Task: estimate the DFT-PBE result for a neutral H interstitial in GeC (space group Imm2) (30-atom cell, Ge-rich).
Answer: defect formation energy 0.0 eV

Q: What does DFT-PBEsol give for the neutral Si_Pt defect in MnP-type platinum silicide (32-atom supercell, Pt-rich conditions)?
A: The defect formation energy is 4.5 eV.

Q: What does rev-vdW-DF2 give for the neutral V_Te defect (next to 3 Mo) in trigonal ordered W0.5Mo0.5STe (space group #156) (pure-element reservoirs, 24-atom supercell)?
A: The defect formation energy is 2.2 eV.

Task: estimate the DFT-PBEsol result for a neutral Ge vacancy (next to 1 Ge and 3 Si) in Ge3Si5 (space group Amm2) (32-atom cell, Ge-rich) (remark: doubtful).
Answer: defect formation energy 3.1 eV

Task: estimate the DFT-r2SCAN result for the neutral V_Na defect (site 3 of 3) in monoclinic Na3BiO4 (space group #13) (pure-element reservoirs, 32-atom supercell).
Answer: defect formation energy 4.6 eV

Q: What does DFT-r2SCAN give for the neutral O_i defect in trigonal Pb3S2Se (space group #164) (pure-element reservoirs, 36-atom supercell) (remark: doubtful: it includes the strain energy of another functional's geometry)?
A: The defect formation energy is -0.2 eV.

Q: What does DFT-PBEsol give for the neutral O_i defect in orthorhombic SrPbTi2O6 (space group #25) (pure-element reservoirs, 30-atom supercell) (remark: doubtful: it includes the strain energy of another functional's geometry)?
A: The defect formation energy is 0.9 eV.

Task: estimate the WC result for the neutral V_Zr defect in trigonal HfZrTiN3 (space group #156) (pure-element reservoirs, 24-atom supercell) (remark: doubtful: it includes the strain energy of another functional's geometry).
Answer: defect formation energy 3.2 eV

Task: estimate the r2SCAN+D3(BJ) result for a neutral S vacancy (site 1 of 3) in Mo2S3Se (space group Pm) (36-atom cell, from the pure elements).
Answer: defect formation energy 3.4 eV

Task: estimate the DFT (LDA) result for the neutral O_i defect in zincblende indium(III) antimonide (space group #216) (32-atom supercell, Sb-rich conditions).
Answer: defect formation energy -1.4 eV

Q: What does MACE-MPA-0 (machine-learned potential) give for the neutral V_N defect in rhombohedral InAlNSb (space group #160) (pure-element reservoirs, 28-atom supercell)?
A: The defect formation energy is 0.8 eV.

Task: estimate the MACE-MPA-0+D3(BJ) (machine-learned potential) result for the neutral Zr_Ti defect (site 2 of 2) in orthorhombic ordered Zr0.25Ti0.75O2 (space group #65) (pure-element reservoirs, 24-atom supercell).
Answer: defect formation energy -0.7 eV